Simulation summary

Formula  Space group  Method  Remark  Result
MgGa2Te3Se  No. 1  LDA  -  computed energy gap 1.4 eV
LaFe2Ge2  No. 139  r2SCAN+SOC  -  volume 17 Å³ per atom
TbRu2B2  No. 139  PBEsol+SOC  -  density of states N(E) averaged over approximately EF ± 0.2 eV 1.687 states/eV per atom; maximum site-projected spin moment 5.758 Bohr magnetons; magnitude of the largest atomic orbital magnetic moment 1.476 Bohr magnetons
YAgO2  No. 12  PBEsol  doubtful: it relaxed to a cell whose proportions differ from the given one's by over 8%  effective mass of electrons 0.60 mₑ